HSE predicts that a nearest-neighbor Ag$_{Zn}$–V$_{O}$ pair in wurtzite zinc oxide [P6$_3$mc] (charge +2, spin 1/2, about Cs symmetry, nucleus: Zn with 4 O at 1.96 to 1.98 Å, 3.52 Å from the atom with the most spin) (remark: the isotropic part lacks core polarization) has a ⁶⁷Zn isotropic hyperfine interaction A$_{iso}$ of -5.81 MHz and a b(⁶⁷Zn) (hyperfine convention A∥ = a + 2b) of 0.98 MHz.